Simulation summary

Task: estimate the r2SCAN meta-GGA result for Sn3As8 in I213.
Answer: formation energy -0.01 eV/atom